First-principles data

Na4ZnAs2 (R-3m) by PBEsol => reciprocal of the direction-averaged inverse hole effective mass 0.663 m₀, modulus of rigidity (Hill average) 10.80 GPa, polycrystalline Young's modulus (Hill) 27.95 GPa, second-order elastic constant C$_{11}$ 44.85 GPa, second-order elastic constant C$_{12}$ 10.82 GPa
Mg$_{2}$AgInSe$_{4}$ (I-42m, #121), (100)-plane biaxial strain: +1.5% by PBEsol (remark: doubtful) => static dielectric constant κ 9.4
AgAlSiTeSe$_{3}$ (P1, #1) by r2SCAN (remark: doubtful) => reciprocal of the direction-averaged inverse hole effective mass 1.131 m₀
Ti$_{2}$N$_{2}$S (P-3m1, #164) by LDA => formation energy -1.72 eV/atom
MgCdZn$_{2}$Te$_{4}$ (Cm, #8) by DD-RSH-CAM => theoretical VBM–CBM gap 2.46 eV
V$_{2}$Ir$_{3}$Ga (P4/mmm, #123) by PBEsol => theoretical VBM–CBM gap 0.00 eV
ordered Ga$_{0.2}$Al$_{0.8}$N (Immm, #71), uniaxial strain ∥ [010]: +3% by PBEsol => theoretical VBM–CBM gap 2.75 eV
La$_{3}$MnSb (P4mm, #99) by HSE06 => cell volume per atom 28.6 A^3/atom
PtAgCuAl (P4$_{2}$/mmc, #131) by SevenNet-0 (machine-learned potential) => cell volume per atom 14.6 A^3/atom
zinc blende ZnS (F-43m, #216), (111)-plane biaxial strain: -0.5% by PBEsol => E(ε) − E(0) 0.757 meV per atom, average in-plane stress (σ$_{xx}$ + σ$_{yy}$)/2 (tensile > 0) -0.825 GPa
ordered Mg$_{0.125}$Zn$_{0.875}$S (P3m1, #156) by r2SCAN => theoretical VBM–CBM gap 2.88 eV
Mg$_{5}$ZnSe (P4/mmm, #123) by PBEsol => cell volume per atom 21.7 A^3/atom
LaYMgAl (Imm2, #44) by r2SCAN => cell volume per atom 27.1 A^3/atom
Cs2KAlH6 (Fm-3m) by PBEsol => isotropically averaged refractive index n(λ → ∞) 1.911, birefringence n$_{∥}$ − n$_{⊥}$ relative to the optic axis 0.000
La$_{2}$PdCuGe$_{2}$ (P-6m2, #187) by PET-OMat-S (machine-learned potential) => second-order elastic constant C$_{44}$ 27.01 GPa, ν$_{H}$ 0.347, polycrystalline P-wave velocity 3.903 km/s, transverse sound velocity v$_{t}$ of the polycrystalline aggregate 1.889 km/s, elastic Debye temperature θ$_{D}$ 223.0 K
ordered In$_{0.2}$Ga$_{0.8}$Sb (R3m, #160), (0001)-plane biaxial strain: +1.2% by r2SCAN => cell volume per atom 30.6 A^3/atom
TaNb2Au6In3 (Cmmm) by r2SCAN => cell volume per atom 18.5 A^3/atom
MgGeN2 (Cm) by LDA => average electron effective mass 0.22 m₀
Ca$_{2}$Al$_{2}$Se$_{5}$ (P-3m1, #164) by HSE12s => theoretical VBM–CBM gap 1.76 eV
MgLaSn (P6$_{3}$/mmc, #194) by OFR2 => formation energy -0.65 eV/atom
Lu2TaNbSe8 (P2) by PET-MAD-S 1.6 (machine-learned potential) => cell volume per atom 24.4 A^3/atom
rammelsbergite (NiAs$_{2}$) (Pnnm, #58) by PBEsol => intrinsic resistivity at 300 K 16.2 uOhm cm
ScAuC$_{2}$ (Amm2, #38) by SevenNet-l3i5 (machine-learned potential) (remark: doubtful: it relaxed to a cell whose proportions differ from the given one's by over 8%) => lowest zone-centre optic mode frequency (negative when imaginary) -157.8 cm⁻¹
VTiCN (R3m, #160), pressurized to 5 GPa by r2SCAN => (V − V$_{0}$)/V$_{0}$ -1.592 %
Zr$_{3}$SiSe (Cmcm, #63), (001)-plane biaxial strain: +1.6% by PBEsol => lowest zone-centre optic mode frequency (negative when imaginary) 77.12 cm⁻¹
ordered Sn$_{0.6}$Si$_{0.4}$ (Imm2, #44), uniaxial strain ∥ [010]: -1% by r2SCAN => unit cell dimension a 4.304 Å, b-axis length 4.284 Å, lattice parameter c 30.89 Å, mass per unit volume 4.808 g/cm³, average nearest-neighbour interatomic distance 2.600 Å, minimum distance from Si to its nearest neighbors 2.477 Å
Pt$_{4}$InSn$_{7}$ (P-43m, #215) by PBEsol => B$_{0}$ 108 GPa
TaMoSe$_{2}$Te$_{2}$ (P3m1, #156), +1.6% (0001) biaxial strain, out-of-plane dimension fixed by LDA => average DOS within approximately ±0.2 eV of the Fermi level 0.513 states/eV per atom
CrSi2-type NbGe$_{2}$ by HSE06 (remark: without LO-TO splitting) => highest Γ-point phonon frequency 268 cm⁻¹
Cd$_{2}$Zn$_{5}$Te$_{7}$ (R3m, #160) by MACE-MPA-0 (machine-learned potential) => formation energy -0.48 eV/atom
MoWSe$_{2}$Te$_{2}$ (P-6m2, #187) by PBEsol => reciprocal of the direction-averaged inverse hole effective mass 0.907 m₀
CdB2SiO6 (R-3), on the lattice of CdB2GeO6 by LDA+U => theoretical direct band gap 3.832 eV